DFT results

[r2SCAN+rVV10] rhombohedral Mn2Cs2O3N in R3: density = 5.09 g/cm³, energy above competing phases = 91 meV/atom, cohesive energy = 4.27 eV/atom
[HSE06] tetragonal AlLa2O3N in I4mm: theoretical least direct gap = 2.22 eV, density = 6.78 g/cm³, energy above competing phases = 73 meV/atom
[r2SCAN+U+rVV10] Cs2NaMoCl6 in R3: volume = 28.8 Å³/atom
[HSE06] tetragonal Al2ZnS4 in I-4: theoretical band gap = 4.29 eV; vs measured: Al2ZnS4 (spinel, Fd-3m): band gap = 3.42 eV
[r2SCAN+rVV10] Ca2BrCl3 in P42nm: density = 2.79 g/cm³, energy above competing phases = 60 meV/atom, cohesive energy = 4.26 eV/atom
[PBE] rhombohedral IrLuH6 in R-3m: net magnetic moment = 0.00 μB/atom
[r²SCAN] tetragonal MgNaPS4 in I-4: net magnetic moment = 0.00 μB/atom
[r²SCAN] tetragonal RuSrP in P4/nmm, nonmagnetic calculation: shear modulus = 32 GPa, Young's modulus = 77 GPa
[r2SCAN+D4] tetragonal GaOI in P4/nmm: volume = 22.3 Å³/atom
[r²SCAN] hexagonal V2MnN3 in P-62m, nonmagnetic calculation: formation energy = -0.90 eV/atom
[derived from the RPA on formation and cohesion (on PBEsol's orbitals)] orthorhombic Al2CoY in Cmcm: heat of formation per weight by the RPA = 0.993 kJ/g
[r2SCAN+rVV10] trigonal Ni2SBr2 in P-3m1: formation energy = -0.59 eV/atom